DFT results

* zincite (ZnO), Os atom occupying a Zn lattice site (OsZn), charge +1, spin 3/2, about Cs symmetry, nucleus: Zn with 4 O at 1.95 Å, 3.47 Å from the atom with the most spin, mean of 2 alike: r²SCAN on HSE06 geometries (remark: the ground state is unsure; the isotropic part lacks core polarization) ⁶⁷Zn isotropic hyperfine interaction A_iso 7.39 MHz, ⁶⁷Zn dipolar hyperfine coupling T (A∥ = a_iso + 2T) 0.58 MHz